Computed values

## alpha-ThSi2-type LaSi2 [I41/amd]
HSEsol results
formation energy: -0.7 eV/atom
experimental value: formation enthalpy -44.4 kcal/mol (298 K)

## B2 MgLa
hybrid DFT (HSE06) results
formation energy: -0.2 eV/atom
experimental value: formation enthalpy -24.3 kJ/mol (298 K)